A neutral phosphorus-site vacancy (7-fold site) in AuMgP in P3m1 (24 atoms per supercell) was studied in HSE06 hybrid DFT (remark: doubtful), where its electronic DOS in a window of about ±0.4 eV centered on the Fermi energy equals 0.176 states/eV per atom.